{"compound": "FeAl6", "space_group": "Cmcm", "system": "Pt substituting for Fe, 1 in 4", "method": "PET-OMat-S (machine-learned potential)", "substitutional energy [eV]": -0.7}
{"compound": "Mn4YLaSi4", "space_group": "P4/mmm", "system": "vanadium atom occupying a Mn lattice site, 1-in-12 replacement", "method": "MACE-MPA-0 (machine-learned potential)", "substitutional energy [eV]": 0.4}
{"compound": "Mg3Sc2Ru", "space_group": "P4/mmm", "system": "Cd substituting for Mg (next to 12 Mg), 1 in 27", "method": "DFT-HSE06", "substitutional energy [eV]": -0.3}
{"compound": "RuPdGaAl", "space_group": "Pmmm", "system": "Cd substituting for Ga, 1 in 8", "method": "DFT-r2SCAN", "substitutional energy [eV]": 1.0}
{"compound": "SbGaSe2Te", "system": "As atom occupying a Se lattice site (AsSe) (2-fold site) in a sheet, 1-in-8 replacement", "method": "PET-OMAD-S (machine-learned potential)", "remark": "doubtful: the cells may differ in a second way, such as a distortion that only some of them made, so their differences needn't come from the stated change", "substitutional energy [eV]": 1.1}
{"compound": "GaMn8Ti3", "space_group": "P3m1", "system": "Zr atom occupying a Ti lattice site (ZrTi) (next to 12 Mn and 4 Ti), 1-in-9 replacement", "method": "MS-B86bl", "remark": "doubtful: it includes the strain energy of another functional's geometry", "substitutional energy [eV]": 0.5}
{"compound": "CuAgSb", "space_group": "P4/nmm", "system": "Pb atom occupying a Sb lattice site (PbSb), 1-in-8 replacement", "method": "r²SCAN+SOC", "remark": "doubtful: it includes the strain energy of another functional's geometry", "substitutional energy [eV]": 0.3}
{"compound": "Ni2PdSi4", "space_group": "R-3m", "system": "Al atom occupying a Si lattice site (AlSi) (9-fold site), 1-in-16 replacement", "method": "r²SCAN+SOC", "remark": "doubtful: it includes the strain energy of another functional's geometry", "substitutional energy [eV]": -0.4}
{"compound": "ZrS2I2", "system": "Te atom occupying a S lattice site (TeS) (site 2 of 2) in a sheet, 1-in-12 replacement", "method": "r²SCAN+rVV10", "substitutional energy [eV]": 0.9}
{"compound": "A15 V3Pt", "space_group": "Pm-3n", "system": "Sn substituting for Pt, 1 in 8", "method": "r²SCAN+SOC", "remark": "doubtful: it includes the strain energy of another functional's geometry", "substitutional energy [eV]": 1.6}
{"compound": "Cu3Pd13", "space_group": "Amm2", "system": "Ni atom occupying a Pd lattice site (NiPd) (site 3 of 7), 1-in-26 replacement", "method": "DFT-r2SCAN", "substitutional energy [eV]": 0.0}
{"compound": "famatinite (Cu3SbS4)", "system": "Au atom occupying a Sb lattice site (AuSb), 1-in-4 replacement", "method": "DFT (LDA)", "remark": "doubtful: it includes the strain energy of another functional's geometry", "substitutional energy [eV]": 1.2}
{"compound": "GaPt3Ba3", "space_group": "P-1", "system": "La atom occupying a Ba lattice site (LaBa) (next to 2 Ga and 6 Pt), 1-in-12 replacement", "method": "DFT-r2SCAN", "substitutional energy [eV]": -0.6}
{"compound": "NiCo5NbTa", "space_group": "P4/mmm", "system": "Fe atom occupying a Co lattice site (FeCo) (next to 8 Co and 4 Nb), 1-in-20 replacement", "method": "DFT-PBEsol", "substitutional energy [eV]": 0.3}
{"compound": "R-phase bismuth iron oxide", "system": "Nb atom occupying a Bi lattice site (NbBi), 1-in-8 replacement", "method": "DFT-PBEsol", "remark": "doubtful", "substitutional energy [eV]": -2.5}
{"compound": "ScSiGeTaO8", "space_group": "I-4m2", "system": "Nb substituting for Ta, 1 in 4", "method": "optB88-vdW", "remark": "doubtful: it includes the strain energy of another functional's geometry", "substitutional energy [eV]": 0.8}
{"compound": "HgSn2Pb2S5", "space_group": "Cm", "system": "Cl atom occupying a S lattice site (ClS) (site 5 of 5), 1-in-15 replacement", "method": "DFT-r2SCAN", "substitutional energy [eV]": -0.3}
{"compound": "W2S2SeTe", "space_group": "P3m1", "system": "Sb substituting for Te (site 1 of 2), 1 in 8", "method": "DFT-HSE06", "remark": "doubtful: it includes the strain energy of another functional's geometry", "substitutional energy [eV]": 0.8}
{"compound": "HfTiS2Se2", "space_group": "P3m1", "system": "Te substituting for S (site 2 of 4), 1 in 12", "method": "rVV10", "substitutional energy [eV]": 1.6}
{"compound": "D022 Pd3Nb", "space_group": "I4/mmm", "system": "Hf atom occupying a Pd lattice site (HfPd) (site 1 of 2), 1-in-27 replacement", "method": "PET-OMat-S (machine-learned potential)", "substitutional energy [eV]": 0.4}
{"compound": "NbHf2Sb", "space_group": "P4/mmm", "system": "Zr atom occupying a Nb lattice site (ZrNb), 1-in-8 replacement", "method": "r²SCAN+SOC", "substitutional energy [eV]": 0.0}
{"compound": "Ga3In5Te2Se6", "space_group": "P1", "system": "Sn atom occupying an In lattice site (SnIn) (site 1 of 5), 1-in-10 replacement", "method": "DFT (LDA)", "remark": "doubtful: it includes the strain energy of another functional's geometry", "substitutional energy [eV]": 1.1}
{"compound": "Mo4Ta3Ti", "space_group": "P4/mmm", "system": "Zr atom occupying a Ta lattice site (ZrTa) (site 2 of 3), 1-in-12 replacement", "method": "DFT-PBEsol", "substitutional energy [eV]": 0.7}
{"compound": "InZn2Ca2", "space_group": "P4/mbm", "system": "Al atom occupying an In lattice site (AlIn), 1-in-6 replacement", "method": "r²SCAN+SOC", "remark": "doubtful: it includes the strain energy of another functional's geometry", "substitutional energy [eV]": 0.7}
{"compound": "kesterite Cu2ZnSnSe4", "space_group": "I-4", "system": "S substituting for Se, 1 in 20", "method": "r²SCAN+D3(BJ)", "substitutional energy [eV]": -0.3}
{"compound": "In3Au4MgSr2", "space_group": "C222", "system": "Li atom occupying an Au lattice site (LiAu) (site 1 of 3), 1-in-12 replacement", "method": "mBEEF", "remark": "doubtful: it includes the strain energy of another functional's geometry", "substitutional energy [eV]": 0.3}
{"compound": "NiCoB", "space_group": "Fdd2", "system": "Al atom occupying a Co lattice site (AlCo), 1-in-8 replacement", "method": "DFT-HSE06", "remark": "doubtful: it includes the strain energy of another functional's geometry", "substitutional energy [eV]": -0.9}
{"compound": "L12 AuCu3", "space_group": "Pm-3m", "system": "Sc substituting for Au, 1 in 8", "method": "DFT-PBEsol", "remark": "doubtful", "substitutional energy [eV]": -0.3}
{"compound": "NbAgCs2Se4", "space_group": "Fddd", "system": "Ti atom occupying a Nb lattice site (TiNb), 1-in-4 replacement", "method": "DFT-PBEsol", "substitutional energy [eV]": 0.1}
{"compound": "Cu3SiTe4", "space_group": "I-42m", "system": "Co atom occupying a Cu lattice site (CoCu) (site 2 of 2), 1-in-12 replacement", "method": "DFT-PBEsol", "substitutional energy [eV]": 0.6}
{"compound": "ScNa2O6I", "space_group": "R-3", "system": "Br atom occupying an I lattice site (BrI), 1-in-4 replacement", "method": "DFT-r2SCAN", "remark": "doubtful", "substitutional energy [eV]": 5.1}
{"compound": "Cu4Sc3Y", "space_group": "P4/mmm", "system": "Zr atom occupying a Sc lattice site (ZrSc) (site 3 of 3), 1-in-12 replacement", "method": "PET-OMat-S (machine-learned potential)", "substitutional energy [eV]": 0.3}